Calculated properties

* amorphous SiCN:H with a hydrogen content of 39 at.% (simulation cell Si36N22C28H54), reaction Si-CH3 + H2 → Si-H + CH4 of one molecule with one Si-CH3 bond, at one 1.85 Å Si–C linkage selected for a low-energy final state, target Si bonded to 2 N and 2 C, leaving C to 3 H and 1 Si, with Si–C–X angles of 108°, 110° and 114°: r2SCAN+rVV10 (remark: the glass is a bond-switching model) zero-point energy correction to the pre-reaction complex energy (relative to the free gas and the empty glass) 0.06 eV, ZPE correction to the reaction energy (relative to the free gas and the empty glass, by-product removed to the gas phase) 0.15 eV
* amorphous hydrogenated silicon nitride (SiN:H) with 20 atomic percent hydrogen (simulation cell Si44N62H26), reaction Si-N + H2S → Si-SH + H-N of one molecule with one Si-N bond, at one 1.79 Å bond picked for a low transition state, for a low product and as typical, with the attacked Si bonded to 1 H and 3 N, and the leaving N to 1 H and 2 Si at angles of 109° and 136° to the bond: r2SCAN+rVV10 (remark: the glass is a bond-switching model; includes a lasting rearrangement of the glass) zero-point energy correction to the pre-reaction complex energy (relative to the free gas and the empty glass) 0.08 eV, zero-point correction to ETS, with the free gas and the empty glass as reference 0.02 eV, zero-point vibrational energy correction to the reaction energy (isolated molecule and bare glass as reactants) 0.19 eV
* organosilicate glass (SiCOH) with CH3/Si = 1 (Si22C22O33H66 model), reaction Si-CH3 + H2 → Si-H + CH4 of one molecule with one Si-CH3 bond, one bond chosen for a low TS, 1.86 Å long, coordination 2 O + 2 C at the attacked Si and 3 H + 1 Si at the leaving C, angles to the bond at that C 110°, 111°, 112°: r2SCAN+rVV10 (remark: the glass is a bond-switching model) zero-point energy correction to the pre-reaction complex energy (relative to the free gas and the empty glass) 0.06 eV, ZPE correction to the reaction energy (relative to the free gas and the empty glass, by-product removed to the gas phase) 0.18 eV
* B- and P-doped silica glass with B:P:Si = 3:2:14 (simulated as Si28B6P4O75), reaction B-O + NH3 → B-NH2 + H-O of one molecule with one B-O bond, at a representative 1.36 Å B–O bond, attacked B coordinated by 3 O, leaving O by 1 B and 1 Si, B–O–Si angle 127°: r2SCAN+rVV10 (remark: the glass is a bond-switching model) zero-point energy correction to the pre-reaction complex energy (relative to the free gas and the empty glass) 0.15 eV, zero-point correction to ETS, with the free gas and the empty glass as reference -0.02 eV, zero-point vibrational energy correction to the reaction energy (isolated molecule and bare glass as reactants) 0.09 eV
* amorphous phase of SiO2, reaction Si-O + H2O → Si-OH + H-O of one molecule with one Si-O bond, a single typical 1.63 Å bond between the attacked Si (bound to 4 O) and the leaving O (bound to 2 Si, bond angle 126°): r2SCAN+rVV10 (remark: a learned potential made the glass) zero-point energy correction to the pre-reaction complex energy (relative to the free gas and the empty glass) 0.09 eV, zero-point correction to ETS, with the free gas and the empty glass as reference 0.00 eV, zero-point vibrational energy correction to the reaction energy (isolated molecule and bare glass as reactants) 0.11 eV
* Si36O75H6 model of amorphous SiO2 with a 1:6 OH-to-Si ratio, reaction Si-OH + H2 → Si-H + H2O of one molecule with one Si-OH bond, at a representative 1.61 Å Si–O bond, with the attacked Si coordinated by 4 O, and the leaving O by 1 H and 1 Si at 127° to that bond: r2SCAN+rVV10 (remark: the glass is a bond-switching model) zero-point energy correction to the pre-reaction complex energy (relative to the free gas and the empty glass) 0.03 eV, zero-point correction to ETS, with the free gas and the empty glass as reference 0.12 eV, ZPE correction to the reaction energy (relative to the free gas and the empty glass, by-product removed to the gas phase) 0.16 eV
* porous organosilicate glass (SiCOH) with a CH3:Si ratio of 2:3 (Si27C18O45H54 model), reaction Si-O + H2O → Si-OH + H-O of one molecule with one Si-O bond, local geometry of one site selected for a low transition state: Si–O 1.61 Å, Si–O–Si 133°, 4 O nearest neighbours at the attacked Si, 2 Si at the leaving O: r2SCAN+rVV10 (remark: the glass is a bond-switching model) zero-point energy correction to the pre-reaction complex energy (relative to the free gas and the empty glass) 0.06 eV, zero-point correction to ETS, with the free gas and the empty glass as reference 0.00 eV, zero-point vibrational energy correction to the reaction energy (isolated molecule and bare glass as reactants) 0.10 eV
* OSG (SiCOH) with one methyl group per three Si atoms (modeled as Si30C10O55H30), reaction Si-O + H2O → Si-OH + H-O of one molecule with one Si-O bond, local geometry of one site selected for a low transition state: Si–O 1.62 Å, Si–O–Si 122°, 4 O nearest neighbours at the attacked Si, 2 Si at the leaving O: r2SCAN+rVV10 (remark: the glass is a bond-switching model) zero-point energy correction to the pre-reaction complex energy (relative to the free gas and the empty glass) 0.06 eV, zero-point correction to ETS, with the free gas and the empty glass as reference -0.01 eV, zero-point vibrational energy correction to the reaction energy (isolated molecule and bare glass as reactants) 0.10 eV
* amorphous SiBCN with 8 at.% H (Si28B24N54C8H10 model), reaction Si-N + H2O → Si-OH + H-N of one molecule with one Si-N bond, for one 1.74 Å Si–N linkage taken as typical, its attacked Si having 4 bonds to N and its outgoing N having 1 to B and 2 to Si, at 116° and 121° to the linkage: r2SCAN+rVV10 (remark: the glass is a bond-switching model; other bonds change too; this glass's gap and easiest reactions may be those of defects) zero-point energy correction to the pre-reaction complex energy (relative to the free gas and the empty glass) 0.12 eV
* amorphous hydrogenated silicon carbide (a-SiC:H) containing 42 at.% hydrogen (Si40C44H60 model), reaction Si-Si + NH3 → Si-NH2 + H-Si of one molecule with one Si-Si bond, at one 2.39 Å bond picked for a low product, with the attacked Si bonded to 1 H, 2 C and 1 Si, and the leaving Si to 2 C and 2 Si at angles of 95°, 115° and 130° to the bond: r2SCAN+rVV10 (remark: the glass is a bond-switching model; other bonds change too) zero-point energy correction to the pre-reaction complex energy (relative to the free gas and the empty glass) 0.12 eV, zero-point correction to ETS, with the free gas and the empty glass as reference -0.04 eV
* amorphous phase of Si2N2O, reaction Si-O + NH3 → Si-NH2 + H-O of one molecule with one Si-O bond, one representative site, d(Si–O) = 1.61 Å, ∠Si–O–Si = 122°, attacked Si bound to 3 O + 1 N, leaving O to 2 Si: r2SCAN+rVV10 (remark: a learned potential made the glass; other bonds change too) zero-point energy correction to the pre-reaction complex energy (relative to the free gas and the empty glass) 0.18 eV